Simulation summary

With HSE06 on r2SCAN geometries, we obtain for an O atom (bonded to 1 In and 2 Ga; to 1 In, 2 Ga and 1 Zn without the defect; 3.98 Å from the defect) at an O vacancy holding two H (charge 0; as two H on metals; the missing O was bonded to 2 In and 2 Zn; nearest metals In at 1.9 Å, In at 2.2 Å, Zn at 2.3 Å, Zn at 2.3 Å and Ga at 3.4 Å) in low-density a-InGaZnO$_4$ model with ρ = 5.24 g·cm⁻³ (remark: such values missed their lab check; a learned potential made the glass) a C_Q(¹⁷O) of 4.47 MHz.